Simulation summary

At the vdW-DF2 level, atomic bromine on the bare Ru(0001) surface (surface coverage 0.99 /nm²) (remark: the same calculation in r2SCAN+rVV10 missed its lab check) shows an adsorption energy E_ads (negative = exothermic) of -3.16 eV and an E(adsorbate/surface) − E(surface) − ½E(Br2) of -2.11 eV. According to ωB97M-V//r2SCAN+rVV10, ZnEt2 adsorbed on bare bixbyite In2O3(111) (non-dissociative adsorption, θ = 0.56 nm⁻²) (remark: not checked against measurements; at best metastable, as a reacted form is lower in r2SCAN+rVV10) has an adsorption energy E_ads (negative = exothermic) of -1.45 eV. According to HISS, the Li_Hf defect in monoclinic HfO2 (space group P21/c, no. 14) (spin state with total moment 1 μB for defect charge 0 and 0 μB for defect charge -1) (remark: the host also self-traps holes; from an extrapolated curve; such barriers missed their lab check, and real ones can be far lower) has a hole capture barrier Eb (classical, CCD, initial charge state q = -1) of 0.02 eV. According to harmonic transition-state theory on RPBE//rev-vdW-DF2, the reaction Rh(cod)* → Rh* + cod* on Rh(211) (cod: 1,5-cyclooctadiene) (remark: DFT didn't follow the whole path) has a log10(kf/s⁻¹) at 200 °C of -4.3, a log10(kf/s⁻¹) at 300 °C of -1.4, a log10(kf/s⁻¹) at 400 °C of 0.6 and a log10 of the reverse rate coefficient in s⁻¹ per surface site at 300 °C, for unit coverages of the reacting species of 1.2.